DFT results

formula & symmetry & case & method & distance from the Cu atom to its nearest neighbour, As (charge -1) [Å] & displacement of the Cu atom from the lattice site (charge -1) [Å] & distance from the Cu atom to its nearest neighbour, As (charge -2) [Å] & displacement of the Cu atom from the lattice site (charge -2) [Å] \\
\hline
ordered AlSb$_{0.5}$As$_{0.5}$ & P$\bar{4}$m2 & Cu$_\text{Al}$, ordered alloy & r²SCAN+rVV10 & 2.40 & 0.10 & 2.40 & 0.07 \\
Ga7AlAs8 & F-43m & Cu on Al's site, an ordered alloy & DD-RSH-CAM & 2.42 & 0.02 & 2.37 & 0.01 \\